Calculated properties

Pb2SnCl6 in R-3m, with the lattice vectors of Pb2SnBr6 by rVV10 (remark: doubtful: a control may not isolate what it is meant to, or may not be quite as described) -> lowest optical phonon at the zone centre (negative if imaginary) 12.60 cm⁻¹
HfNiBi in F-43m, -1.5% equibiaxial strain in (110) by r2SCAN -> lowest optical phonon at the zone centre (negative if imaginary) 131.3 cm⁻¹
AuCu2AsTe4 in I-42m, with the lattice vectors of AgCu2AsTe4 by PBEsol -> lowest optical phonon at the zone centre (negative if imaginary) 37.35 cm⁻¹
Ta2Li in P21/m by HSE06 -> lowest optical phonon at the zone centre (negative if imaginary) 56.40 cm⁻¹
pirquitasite (silver zinc tin sulfide) in I-4, under 2 GPa by LC-ωPBE -> lowest optical phonon at the zone centre (negative if imaginary) 35.19 cm⁻¹
CsKCaBrI3 in Imm2, on the lattice of CsRbCaBrI3 by HSE06 -> lowest optical phonon at the zone centre (negative if imaginary) -41.93 cm⁻¹
Bi2Sn3As6 in R3m by PBEsol -> lowest optical phonon at the zone centre (negative if imaginary) 28.69 cm⁻¹
ScNiF6 in R-3, at 3 GPa by PET-OMat-S (machine-learned potential) -> lowest optical phonon at the zone centre (negative if imaginary) 143.8 cm⁻¹
Sc3Ti3Ru2Al4 in I4/mmm by r2SCAN -> lowest optical phonon at the zone centre (negative if imaginary) 126.3 cm⁻¹
Cu3InC in Pm-3m, on the lattice of Ni3InC by r2SCAN (remark: doubtful) -> lowest optical phonon at the zone centre (negative if imaginary) 75.85 cm⁻¹
RuRh2Pt in I-4m2 by SevenNet-l3i5 (machine-learned potential) -> lowest optical phonon at the zone centre (negative if imaginary) 115.5 cm⁻¹
Ga5P3Sb2 in R3m by r2SCAN -> lowest optical phonon at the zone centre (negative if imaginary) 39.16 cm⁻¹
ScCo2Pb in Fm-3m by PET-OMat-S (machine-learned potential) -> lowest optical phonon at the zone centre (negative if imaginary) 167.5 cm⁻¹
RhCuTe4 in P2/m, +1.6% uniaxial strain along [100], other dimensions held by r2SCAN -> lowest optical phonon at the zone centre (negative if imaginary) 57.55 cm⁻¹
Ca2SnGeP4 in I-4 by PBEsol -> lowest optical phonon at the zone centre (negative if imaginary) 59.21 cm⁻¹
Sc5Nb2O12 in C2/m by PET-MAD-S 1.6 (machine-learned potential) -> lowest optical phonon at the zone centre (negative if imaginary) 107.8 cm⁻¹